## diamond cubic Si (Fd-3m), Au on Si's site next to interstitial Cr, charge -1, spin 2, about Cs symmetry, nucleus: Si with 4 Si at 2.31 to 2.36 Å, 4.8 Å from the atom with the most spin, mean of 2 alike
PBEsol on HSE06 geometries results
remark: not a gapped ground state in this method; sensitive to the k-mesh; the isotropic part lacks core polarization
isotropic ²⁹Si hyperfine coupling a: -11.2 MHz
axial ²⁹Si hyperfine coupling b (A∥ = a + 2b): -0.64 MHz

## zinc blende SiGe (F-43m), yttrium-for-silicon substitution (Y_Si), an ordered alloy, charge 0, spin 1/2, about Cs symmetry, nucleus: Si with 4 Ge at 2.39 to 2.42 Å and 1 Y at 3.33 Å, 2.39 Å from the atom with the most spin
HSE06 results
remark: sensitive to the k-mesh; the isotropic part lacks core polarization
isotropic ²⁹Si hyperfine coupling a: -11.7 MHz
axial ²⁹Si hyperfine coupling b (A∥ = a + 2b): -2.07 MHz

## h-BN (P63/mmc), Mg on B's site next to Si on B's site, at the measured lattice, charge +1, spin 1/2, about C1 symmetry, nucleus: Si with 4 N at 1.63 to 1.99 Å, part of the defect, 4.05 Å from the atom with the most spin
DD-PBE0 on HSE06 geometries results
remark: the isotropic part lacks core polarization
isotropic ²⁹Si hyperfine coupling a: -9.41 MHz
axial ²⁹Si hyperfine coupling b (A∥ = a + 2b): -2.33 MHz

## 4H-SiC, beryllium-for-silicon substitution paired with a germanium-for-silicon substitution (Be_Si–Ge_Si), 4H polytype, charge -1, spin 1/2, on the hexagonal site of Si and the hexagonal site of Si, about C1 symmetry, nucleus: Si with 4 C at 1.86 to 1.90 Å, 1.86 Å from the atom with the most spin
r2SCAN on HSE06 geometries results
remark: the isotropic part lacks core polarization
isotropic ²⁹Si hyperfine coupling a: 26.4 MHz
axial ²⁹Si hyperfine coupling b (A∥ = a + 2b): -1.30 MHz

## zircon-type ZrSiO4, phosphorus-for-silicon substitution paired with a vacant silicon site (P_Si–Va_Si), charge 0, spin 1/2, about Cs symmetry, nucleus: Si with 4 O at 1.62 to 1.64 Å, 4.32 Å from the atom with the most spin, mean of 2 alike
HSE06 results
remark: the isotropic part lacks core polarization
isotropic ²⁹Si hyperfine coupling a: 0.58 MHz
axial ²⁹Si hyperfine coupling b (A∥ = a + 2b): -0.13 MHz

## β-Si3N4 (P63/m), Mg on Si's site next to P on Si's site, charge +1, spin 1, about C1 symmetry, nucleus: Si with 4 N at 1.72 to 1.74 Å, 3.54 Å from the atom with the most spin
HSE06 results
remark: the isotropic part lacks core polarization
isotropic ²⁹Si hyperfine coupling a: 15.7 MHz
axial ²⁹Si hyperfine coupling b (A∥ = a + 2b): 0.15 MHz

## alpha-quartz SiO2 (P3221), sulfur-for-oxygen substitution paired with a vacant oxygen site (S_O–Va_O), charge -1, spin 1/2, about C1 symmetry, nucleus: Si with 3 O at 1.66 to 1.68 Å and 1 Si at 2.37 Å, 2.37 Å from the atom with the most spin
PBEsol on HSE06 geometries results
remark: a lower, rearranged state exists; the isotropic part lacks core polarization
isotropic ²⁹Si hyperfine coupling a: -461 MHz
axial ²⁹Si hyperfine coupling b (A∥ = a + 2b): -23.4 MHz

## Hf1 O2 (Pca21), silicon-for-hafnium substitution paired with the oxygen self-interstitial (Si_Hf–O_i), charge +1, spin 1/2, about C1 symmetry, nucleus: Si with 6 O at 1.72 to 1.89 Å, part of the defect, 1.81 Å from the atom with the most spin
DD-PBE0 on HSE06 geometries results
remark: the electron may be partly the host's own; the isotropic part lacks core polarization
isotropic ²⁹Si hyperfine coupling a: 15.4 MHz
axial ²⁹Si hyperfine coupling b (A∥ = a + 2b): -0.83 MHz

## alpha-Al2O3 (R-3c), N on O's site next to Si on Al's site, charge +1, spin 1/2, about C1 symmetry, nucleus: Si with 5 O at 1.77 to 1.91 Å and 1 N at 1.80 Å, part of the defect, 1.8 Å from the atom with the most spin
HSE06 results
remark: the isotropic part lacks core polarization
isotropic ²⁹Si hyperfine coupling a: 34.2 MHz
axial ²⁹Si hyperfine coupling b (A∥ = a + 2b): -0.33 MHz

## hafnon (HfSiO4), copper-for-hafnium substitution (Cu_Hf), charge 0, spin 3/2, about Cs symmetry, nucleus: Si with 4 O at 1.57 to 1.67 Å, 3.49 Å from the atom with the most spin
r2SCAN on HSE06 geometries results
remark: a lower, rearranged state exists; the ground state is unsure; the isotropic part lacks core polarization
isotropic ²⁹Si hyperfine coupling a: 9.70 MHz
axial ²⁹Si hyperfine coupling b (A∥ = a + 2b): -0.14 MHz

## cubic In2O3, molybdenum-for-indium substitution paired with a silicon-for-indium substitution (Mo_In–Si_In), charge +2, spin 1, on the In site with 6 O at a mean 2.19 Å and the In site with 6 O at a mean 2.19 Å, about C1 symmetry, nucleus: Si with 4 O at 1.68 to 1.70 Å, part of the defect, 3.38 Å from the atom with the most spin
r2SCAN on HSE06 geometries results
remark: the isotropic part lacks core polarization
isotropic ²⁹Si hyperfine coupling a: -2.46 MHz
axial ²⁹Si hyperfine coupling b (A∥ = a + 2b): -0.40 MHz

## sinoite (Si2N2O), aluminum-for-silicon substitution paired with a fluorine-for-oxygen substitution (Al_Si–F_O), charge -1, spin 1/2, about C1 symmetry, nucleus: Si with 1 O at 1.63 Å and 3 N at 1.71 to 1.73 Å, 3.1 Å from the atom with the most spin
HSE06 results
remark: this charge is never the stable one; the isotropic part lacks core polarization
isotropic ²⁹Si hyperfine coupling a: -33.8 MHz
axial ²⁹Si hyperfine coupling b (A∥ = a + 2b): -2.63 MHz

## m-ZrO2, germanium-for-zirconium substitution paired with a silicon-for-zirconium substitution (Ge_Zr–Si_Zr), charge -1, spin 1/2, about C1 symmetry, nucleus: Si with 4 O at 1.65 to 1.71 Å, part of the defect, 3.95 Å from the atom with the most spin
DD-PBE0 on HSE06 geometries results
remark: this charge is never the stable one; the isotropic part lacks core polarization
isotropic ²⁹Si hyperfine coupling a: -2.87 MHz
axial ²⁹Si hyperfine coupling b (A∥ = a + 2b): 0.23 MHz

## wurtzite AlN, magnesium-for-aluminum substitution paired with a silicon-for-aluminum substitution (Mg_Al–Si_Al), charge +1, spin 1/2, about C1 symmetry, nucleus: Si with 4 N at 1.74 to 1.79 Å, part of the defect, 3.78 Å from the atom with the most spin
HSE06 results
remark: the isotropic part lacks core polarization
isotropic ²⁹Si hyperfine coupling a: 1.03 MHz
axial ²⁹Si hyperfine coupling b (A∥ = a + 2b): -0.23 MHz